compound	case	method	remark	piezoelectric constant e33 [C/m²]	piezoelectric constant e31 [C/m²]	piezoelectric constant e15 [C/m²]	piezoelectric constant e31,f of a clamped film [C/m²]
wurtzite AlN with Lu on 16.7% of the cation sites	(0001) film at -3% biaxial strain, one quasi-random Al40Lu8N48 cell, single domain	DFT (LDA)	not checked against measurements	1.22	-0.79	-0.59	-1.26